Computed values

orthorhombic Ti5In (Cmmm), uniaxial strain ∥ [010]: +1.5%; DFT-r2SCAN; longest In bond length in the first coordination shell: 3.012 angstrom
rhombohedral In2CoNiBi2 (R3m); RPA@r²SCAN; E_f: 0.0 eV/atom
Y2Rh6Al3B (P-6m2); MACE-MPA-0 (machine-learned potential); E_f: -0.8 eV/atom
rhombohedral Sc2NiVO6 (R3); DFT-HSE06; computed band-gap energy: 0.0 eV
BaMg2LaCo (P4/mmm); SevenNet-l3i5 (machine-learned potential); second-order elastic constant C44: 7.16 GPa; Poisson's ratio (Voigt–Reuss–Hill average): 0.357; longitudinal wave velocity of the polycrystalline aggregate: 3.313 km s⁻¹; polycrystalline shear wave velocity: 1.562 km s⁻¹; θD from the mean sound velocity: 169.4 K
tetragonal Cs2MnF4 (I4/mmm); DFT (LDA); highest spin magnetic moment among all atomic sites: 4.809 μB
tetragonal BaMg2LaMn (P4/mmm); AM05; density of states within about 0.2 eV of the Fermi energy: 1.102 states/eV per atom; spin polarization near the Fermi level: -34.95 %; highest spin magnetic moment among all atomic sites: 1.895 μB
orthorhombic Sr3VN3 (Cmcm); DFT-PBEsol (remark: doubtful); harmonic mean of the directional hole effective masses: 1.974 m_e
GeSiO4 (C2221), +1.5% biaxial strain in the (010) plane; DFT-PBEsol; longest O bond length in the first coordination shell: 1.743 angstrom; strain perpendicular to the (010) plane: -0.405 %
orthorhombic Ag3PSe4 (Pmn2_1); DFT-HSE06; computed band-gap energy: 1.4 eV
cubic Yb3InC (Pm-3m), uniaxial strain ∥ [111]: -1.5%; DFT-r2SCAN (remark: doubtful: two programs disagree under PBEsol); V/N: 25 Å³ per atom
Hf2RuAl3 (P63/mmc); MACE-MPA-0 (machine-learned potential); second-order elastic constant C44: 89.88 GPa; Poisson's ratio (Voigt–Reuss–Hill average): 0.295; longitudinal wave velocity of the polycrystalline aggregate: 5.173 km s⁻¹; polycrystalline shear wave velocity: 2.790 km s⁻¹; θD from the mean sound velocity: 361.8 K
Sn5STe4 (R-3m), +2% biaxial strain in the (10-10) plane, other dimensions held; SevenNet-0 (machine-learned potential); E(ε) − E(0): 6.598 meV/atom; mean biaxial stress (tension positive): 1.663 GPa
FePt3Ni2 (P1), P1 order; DFT-r2SCAN; V/N: 13 Å³ per atom
monoclinic Cs2H2Te (C2/c), biaxial ε∥ = -1%, (010) plane; DFT-HSE06; V/N: 36 Å³ per atom
orthorhombic Ti2Mn2Ir2GaSi (C222), uud state; BLYP; density of states within about 0.4 eV of the Fermi energy: 0.850 states/eV per atom; highest spin magnetic moment among all atomic sites: 0.022 μB
monoclinic CsKLaBiS4 (P2/m), lattice fixed to that of CsKLaBiSe4; mBEEF (remark: doubtful); electron effective mass m*: 0.44 m_e
rhombohedral BaAl2ZrO6 (R32), lattice fixed to that of BaAl2TiO6; SCAN; harmonic mean of the directional hole effective masses: 0.990 m_e
tetragonal MgNi5Sn (P4/mmm); BLYP; V/N: 15 Å³ per atom
Sc3Mn2Pd (P4/mmm); MACE-MPA-0 (machine-learned potential); bulk modulus B: 68 GPa
monoclinic ZrTaAg8 (C2/m); DFT-PBEsol; E_f: 0.1 eV/atom
MoAg7 (I4/mmm); DFT-r2SCAN (remark: not the ground state); E_f: 0.3 eV/atom
hexagonal Mo2In2C (P6_3/mmc), biaxial ε∥ = +1%, (0001) plane; DFT (LDA); density of states within about 0.2 eV of the Fermi energy: 0.558 states/eV per atom
PtTaBr6 (C2/m); SevenNet-0 (machine-learned potential) (remark: doubtful: it includes the strain energy of another functional's geometry); E_f: -0.7 eV/atom